According to MS2, ordered Mg₀.₅Zn₀.₅O in P4̄m2 (-3% biaxial strain parallel to (001)) has a strain energy Es of 7.036 meV atom⁻¹ and a direction-averaged in-plane stress σip (positive for tension) of -3.229 GPa.